Formula, Symmetry, System, Functional, Remark, Result
hexagonal ZrSiC₂, No. 186, -, PBE0@PBE, -, computed bandgap 2.17 eV
tetragonal Au₄MnO₄, No. 121, +1.5% uniaxial strain along [001], DFT-PBE, -, density of electronic states g(E) within roughly 0.2 eV on either side of the Fermi level 0.400 states/eV per atom; spin polarisation of the electronic states near the Fermi level 62.38 %; largest on-site spin moment 0.645 Bohr magnetons; E(ε) − E(0) 0.509 meV/atom; uniaxial tensile stress (negative in compression) 0.843 GPa
wurtzite MgSe, P63mc, +5.4% shear strain between [0001] and [11-20], PBEsol+D3, -, orientationally averaged effective hole mass (harmonic average) 0.508 m₀; E(ε) − E(0) 3.255 meV/atom; shear stress σs 0.760 GPa
orthorhombic NbW₂Mo, No. 47, -, DFT-PBE, -, mean atomic volume 16.5 Å³ per atom
tetragonal Ba₂FeTaO₆, No. 123, -, CHGNet 0.3.0 (machine-learned potential), not the ground state, Voigt–Reuss–Hill shear modulus 65.59 GPa; E_Hill 167.7 GPa; elastic tensor component C11 257.5 GPa; elastic tensor component C12 92.60 GPa; elastic tensor component C13 77.57 GPa; elastic tensor component C33 160.1 GPa
Mg3Zn5O8, Pm, -, DFT (LDA), -, unit cell dimension a 5.565 Å; lattice constant b 3.222 Å; lattice parameter c 10.22 Å; calculated density 4.780 g/cm³; mean nearest-neighbour (NN) spacing 1.949 Å; conventional unit-cell parameter β 90.00 deg
trigonal Sn₃S₄Se₂, No. 156, -, PBE+D3(BJ), -, orientationally averaged effective hole mass (harmonic average) 0.682 m₀; energy per atom referenced to the P3̄m1-ordered phase with 17% unlike pairs 2.143 meV/atom
monoclinic ScAl₂B₅N₈, No. 8, -, DFT (r2SCAN), -, mean atomic volume 7.9 Å³ per atom
rhombohedral NaScF₄, No. 166, -, rSCAN, doubtful, orientationally averaged effective hole mass (harmonic average) 2.651 m₀
orthorhombic RuFe, No. 65, -, DFT (LDA), doubtful: it includes the strain energy of another functional's geometry, formation energy 0.40 eV per atom
Sr2InTaO6, Fm-3m, -, DFT-PBEsol, -, formation energy -2.71 eV per atom
trigonal Zr₂VSe₃Te₃, No. 156, -, DFT-PBE, -, density of electronic states g(E) within roughly 0.2 eV on either side of the Fermi level 0.467 states/eV per atom; spin polarisation of the electronic states near the Fermi level 44.72 %; largest on-site spin moment 1.776 Bohr magnetons
ScIn2GaN4, P3m1, -, GLLB-SC, -, CBM effective mass 0.18 m₀
orthorhombic Ag₃Zn₃Ge₂, No. 25, +2.4% biaxial strain in the (001) plane, DFT-PBE, -, mean atomic volume 17.5 Å³ per atom
hexagonal Zr₁₀V₃Si, No. 194, -, DFT-PBE, -, mean atomic volume 20.7 Å³ per atom
orthorhombic MgZnCu, No. 74, +3.6% uniaxial strain along [100], PBE+D3(BJ), -, mean atomic volume 15.1 Å³ per atom
monoclinic ordered WSe₀.₂₅S₁.₇₅, No. 8, "-2.4% biaxial strain in the (100) plane, other dimensions held", PBE+D3(BJ), -, orientationally averaged effective hole mass (harmonic average) 0.750 m₀; E(ε) − E(0) 20.32 meV/atom; average in-plane stress (tensile positive) -7.883 GPa
rhombohedral Mg₂SnHfO₆, No. 146, -, DFT-PBE, doubtful: it includes the strain energy of another functional's geometry, formation energy -2.57 eV per atom
orthorhombic TaW₄Ti₃, No. 65, -, EAM (force field), without LO-TO splitting, highest optical phonon frequency at Γ 272 1/cm
tetragonal Pb₃Sn, No. 115, -, DFT (r2SCAN), -, computed bandgap 0.00 eV
tetragonal Tl₂SbBi, No. 115, -, DFT-PBE, -, density of electronic states g(E) within roughly 0.2 eV on either side of the Fermi level 0.224 states/eV per atom; ⟨vF⟩ 5.355 10⁵ m/s
cubic SrZrPt₄, No. 216, +0.75% biaxial strain in the (110) plane, DFT-PBEsol, -, calculated density 14.51 g/cm³; mean nearest-neighbour (NN) spacing 2.815 Å; shortest center-to-vertex distance in the Pt coordination polyhedron 2.659 Å; maximum first-shell Pt–neighbour separation r_max 2.707 Å; out-of-plane strain normal to (110) -0.805 %
WMoS₃Se, -, sheet, DFT-PBE, -, formation energy -0.82 eV per atom
rhombohedral NaLiBi₂O₆, No. 146, -, DFT-PBEsol, -, mean atomic volume 12.6 Å³ per atom
Ba2La2CdO6, I4/mmm, -, LAK, -, density of electronic states g(E) within roughly 0.4 eV on either side of the Fermi level 0.069 states/eV per atom
ScAlO3, R32, "+2% uniaxial strain along [0001], other dimensions held", vdW-DF, -, CBM effective mass 1.97 m₀
hexagonal HfHgGa, No. 187, on the lattice of HfAuGa, AM05, -, density of electronic states g(E) within roughly 0.4 eV on either side of the Fermi level 0.373 states/eV per atom
orthorhombic B₃N₂P, No. 44, -0.8% uniaxial strain along [100], mBJ, -, CBM effective mass 0.37 m₀
SrMgHfTiO6, Pmmm, -, MACE-MPA-0 (machine-learned potential), -, min. optical phonon freq. at Γ (imag. as negative) -239.1 1/cm
trigonal Y₃Sc₂InN₆, No. 156, +1% biaxial strain in the (0001) plane, PET-MAD-S 1.6 (machine-learned potential), -, E(ε) − E(0) 3.072 meV/atom; average in-plane stress (tensile positive) 3.674 GPa
Ti2Ga, P63/mmc, -1% uniaxial strain along [11-20], DFT-PBE, -, density of electronic states g(E) within roughly 0.2 eV on either side of the Fermi level 1.188 states/eV per atom; E(ε) − E(0) 0.723 meV/atom; uniaxial tensile stress (negative in compression) -1.474 GPa
tetragonal TiNbN₂, No. 123, +1.5% biaxial strain in the (001) plane, DFT-PBE, -, mean atomic volume 10.5 Å³ per atom